DFT results

La3NiRh in C2/m by r2SCAN meta-GGA → reflectance trough wavelength 450 nm, reflectivity at the dip 48 %
BaInSn3 in Cmcm by r2SCAN meta-GGA → reflectance trough wavelength 740 nm, reflectivity at the dip 57 %
Fe4Ni in Fmmm by r2SCAN meta-GGA → reflectance trough wavelength 400 nm, reflectivity at the dip 50 %
Pt2Ga2Al in P-3m1 by r2SCAN meta-GGA → reflectance trough wavelength 660 nm, reflectivity at the dip 42 %
Ca3Zn2In in P4/mmm by r2SCAN meta-GGA → reflectance trough wavelength 620 nm, reflectivity at the dip 53 %
CuPt-ordered In2SbAs by r2SCAN+rVV10 → reflectance trough wavelength 490 nm, reflectivity at the dip 36 %
BaLaIn in P4/nmm by r2SCAN meta-GGA → reflectance trough wavelength 580 nm, reflectivity at the dip 49 %
Y2Rh2Cu in Immm by r2SCAN meta-GGA → reflectance trough wavelength 570 nm, reflectivity at the dip 47 %
Ni2CuAl3 in P4/mmm by r2SCAN meta-GGA → reflectance trough wavelength 710 nm, reflectivity at the dip 39 %
SrAgZnAl2 in Imm2 by r2SCAN meta-GGA → reflectance trough wavelength 500 nm, reflectivity at the dip 48 %
Ca2InN in R-3m by r2SCAN meta-GGA → reflectance trough wavelength 400 nm, reflectivity at the dip 30 %
Li5HgCd4 in P4/mmm by r2SCAN meta-GGA → reflectance trough wavelength 600 nm, reflectivity at the dip 78 %
MoCu5 in P4/mmm by r2SCAN meta-GGA → reflectance trough wavelength 460 nm, reflectivity at the dip 54 %
TmCuSn in P63/mmc by r2SCAN meta-GGA → reflectance trough wavelength 440 nm, reflectivity at the dip 34 %
Hf2SiP3 in P-4m2 by r2SCAN meta-GGA → reflectance trough wavelength 690 nm, reflectivity at the dip 43 %
CaCu3Ni4O12 in Im-3 by r2SCAN+U → reflectance trough wavelength 520 nm, reflectivity at the dip 26 %